DFT results

compound & space group & case & functional & formation energy per atom [eV atom⁻¹] \\
\hline
hexagonal AuCdSn$_{2}$ & P-6m2 & P-6m2 order with 75% unlike pairs & DFT (PBE) & -0.1 \\
hexagonal TaVC$_{2}$ & P6$_{3}$mc & - & DFT-LDA & -0.1 \\